[PBE0] Ba₃Fe₂O₅Br₂ [I2₁3, cubic], F_O (4-fold site), 1 out of 10 (remark: not the ground state; doubtful): calculated widest gap near the Fermi level = 2.080 eV